DFT results

amorphous InGaZnO4 quenched at 270 K/ps, O atom (of a hydroxyl; neighbours In at 2.12 Å (which has 5 O), Zn at 2.17 Å (5 O), In at 2.37 Å (6 O); H at 0.973 Å; 0.97 Å from the defect) at interstitial H (charge +1; as a hydroxyl; nearest metals Ga at 2.6 Å, Zn at 2.7 Å, In at 2.7 Å, In at 3.0 Å and In at 3.0 Å) / LAK with a full core hole on r2SCAN geometries (remark: such values missed their lab check; a learned potential made the glass; includes a lasting rearrangement of the glass) / shift in the O K-edge absorption threshold with respect to the same atom without the defect 1.53 eV / ΔE_centroid (O K-edge XAS, relative to the same atom without the defect) 0.99 eV
In-Ga-O in the amorphous phase (In:Ga at. ratio 1:2), O atom (of a hydroxyl; neighbours Ga at 1.98 Å (which has 5 O), In at 2.16 Å (6 O), In at 2.51 Å (7 O); H at 1.002 Å; 1.0 Å from the defect) at interstitial H (charge +1; as a hydroxyl; nearest metals Ga at 2.3 Å, Ga at 2.4 Å, In at 2.5 Å, Ga at 3.0 Å and In at 3.0 Å) / r2SCAN with half a core hole (remark: such values missed their lab check; a learned potential made the glass) / shift in the O K-edge absorption threshold with respect to the same atom without the defect 1.74 eV / ΔE_centroid (O K-edge XAS, relative to the same atom without the defect) 1.42 eV
amorphous 2:1:3 indium-gallium-zinc oxide, O atom (of a hydroxyl; neighbours Ga at 2.00 Å (which has 5 O), Zn at 2.04 Å (4 O), In at 2.35 Å (6 O); H at 0.974 Å; 0.97 Å from the defect) at interstitial H (charge +1; as a hydroxyl; nearest metals Ga at 2.4 Å, In at 2.5 Å, Zn at 2.6 Å, Zn at 2.7 Å and In at 3.2 Å) / r2SCAN with a full core hole (remark: such values missed their lab check; a learned potential made the glass; includes a lasting rearrangement of the glass) / shift in the O K-edge absorption threshold with respect to the same atom without the defect 1.50 eV / ΔE_centroid (O K-edge XAS, relative to the same atom without the defect) 0.96 eV
amorphous Ga-Zn oxide (Ga:Zn = 5:1), O atom (neighbours Ga at 1.81 Å (which has 4 O), Ga at 1.90 Å (3 O), Zn at 1.96 Å (4 O); 3.1 Å from the defect) at an O vacancy (charge 0; the missing O was bonded to 3 Ga; nearest metals Ga at 1.5 Å, Ga at 1.5 Å, Ga at 2.4 Å, Ga at 2.9 Å and Ga at 3.3 Å) / r2SCAN with a full core hole (remark: such values missed their lab check; a learned potential made the glass) / shift in the O K-edge absorption threshold with respect to the same atom without the defect -0.47 eV / ΔE_centroid (O K-edge XAS, relative to the same atom without the defect) 0.10 eV
amorphous 1:1:2 indium-gallium-zinc oxide, O atom (neighbours Zn at 1.88 Å (which has 3 O), In at 2.12 Å (5 O), In at 2.19 Å (5 O); 2.44 Å from the defect) at an O vacancy (charge +2; the missing O was bonded to 1 In and 3 Zn; nearest metals In at 2.1 Å, Zn at 2.3 Å, Zn at 2.5 Å, Zn at 2.8 Å and Ga at 3.4 Å) / LAK with a full core hole on r2SCAN geometries (remark: such values missed their lab check; a learned potential made the glass) / shift in the O K-edge absorption threshold with respect to the same atom without the defect -1.00 eV / ΔE_centroid (O K-edge XAS, relative to the same atom without the defect) -0.02 eV
amorphous 5:1:6 indium-gallium-zinc oxide, O atom (of a hydroxyl; neighbours In at 2.19 Å (which has 5 O), In at 2.19 Å (6 O), In at 2.25 Å (5 O); H at 0.969 Å; 0.97 Å from the defect) at interstitial H (charge +1; as a hydroxyl; nearest metals In at 2.5 Å, In at 2.6 Å, In at 2.7 Å, Ga at 2.7 Å and Zn at 3.0 Å) / r2SCAN with half a core hole (remark: such values missed their lab check; a learned potential made the glass) / shift in the O K-edge absorption threshold with respect to the same atom without the defect 2.61 eV / ΔE_centroid (O K-edge XAS, relative to the same atom without the defect) 1.38 eV
Ga-Zn-O in the amorphous phase (Ga:Zn at. ratio 1:2), O atom (neighbours Ga at 1.86 Å (which has 4 O), Zn at 1.97 Å (4 O), Zn at 2.01 Å (4 O), Zn at 2.34 Å (4 O); 1.54 Å from the defect) at an O vacancy (charge +2; the missing O was bonded to 2 Ga and 2 Zn; nearest metals Zn at 1.6 Å, Zn at 2.1 Å, Ga at 2.4 Å, Ga at 2.9 Å and Zn at 3.1 Å) / LAK with a full core hole on r2SCAN geometries (remark: such values missed their lab check; a learned potential made the glass; includes a lasting rearrangement of the glass) / shift in the O K-edge absorption threshold with respect to the same atom without the defect 0.67 eV / ΔE_centroid (O K-edge XAS, relative to the same atom without the defect) -0.37 eV
In-Zn-O in the amorphous phase (In:Zn at. ratio 5:1), O atom (of a hydroxyl; neighbours In at 2.26 Å (which has 6 O), In at 2.30 Å (5 O), In at 2.33 Å (6 O); H at 1.007 Å; 1.01 Å from the defect) at interstitial H (charge +1; as a hydroxyl; nearest metals In at 2.6 Å, In at 2.7 Å, In at 2.8 Å, In at 2.9 Å and In at 3.0 Å) / r2SCAN with a full core hole (remark: such values missed their lab check; a learned potential made the glass) / shift in the O K-edge absorption threshold with respect to the same atom without the defect 1.88 eV / ΔE_centroid (O K-edge XAS, relative to the same atom without the defect) 1.28 eV
amorphous 1:3:6 indium-gallium-zinc oxide, O atom (of those within 4 Å) whose 1s level changes most at an O vacancy (charge +2) / r2SCAN with half a core hole (remark: such values missed their lab check; a learned potential made the glass; some sites aren't minima in HSE06; most sites include a lasting rearrangement of the glass) / E_onset(defect) − E_onset(defect-free) for the O K edge of the same atom, averaged over the 3 sites bound to 1 Ga and 2 Zn -0.48 eV / E_onset(defect) − E_onset(defect-free) for the O K edge of the same atom, averaged over the 6 sites bound to 1 Ga and 3 Zn 0.09 eV / mean O K-edge threshold shift with respect to the defect-free structure at the same site, 4 sites bonded to 1 In, 1 Ga and 1 Zn -0.42 eV / mean O K-edge threshold shift with respect to the defect-free structure at the same site, 7 sites bonded to 1 In, 1 Ga and 2 Zn -0.02 eV / E_onset(defect) − E_onset(defect-free) for the O K edge of the same atom, averaged over the 3 sites bound to 1 In and 3 Zn -0.13 eV / mean change in the O K-edge absorption threshold of each atom on introducing the defect, over the 3 O atoms bonded to 4 Zn -0.01 eV
In-Ga-O in the amorphous phase (In:Ga at. ratio 1:1), O atom (of a hydroxyl; neighbours Ga at 1.87 Å (which has 4 O), In at 2.16 Å (5 O); H at 0.996 Å; 1.0 Å from the defect) at interstitial H (charge +1; as a hydroxyl; nearest metals Ga at 2.3 Å, Ga at 2.5 Å, In at 2.7 Å, In at 2.8 Å and Ga at 3.3 Å) / LAK with a full core hole on r2SCAN geometries (remark: such values missed their lab check; a learned potential made the glass; includes a lasting rearrangement of the glass) / shift in the O K-edge absorption threshold with respect to the same atom without the defect 1.70 eV / ΔE_centroid (O K-edge XAS, relative to the same atom without the defect) 1.23 eV
Ga-Zn-O in the amorphous phase (Ga:Zn at. ratio 2:1), O atom (of a hydroxyl; neighbours Ga at 1.94 Å (which has 4 O), Zn at 2.11 Å (4 O), Zn at 2.14 Å (4 O); H at 0.974 Å; 0.97 Å from the defect) at interstitial H (charge +1; as a hydroxyl; nearest metals Ga at 2.4 Å, Zn at 2.5 Å, Zn at 2.6 Å, Ga at 2.8 Å and Ga at 3.1 Å) / r2SCAN with a full core hole (remark: such values missed their lab check; a learned potential made the glass) / shift in the O K-edge absorption threshold with respect to the same atom without the defect 2.30 eV / ΔE_centroid (O K-edge XAS, relative to the same atom without the defect) 0.68 eV